Calculations on a single platinum adatom at an A-type step, with its square microfacet, on Os(0001) with r2SCAN+rVV10 yield a d_NN(Os) at the step foot of 2.61 angstrom, a Bader partial charge at the base of the step of -0.40 e and a magnitude of the Hirshfeld spin moment at the step's foot of 0.00 μB.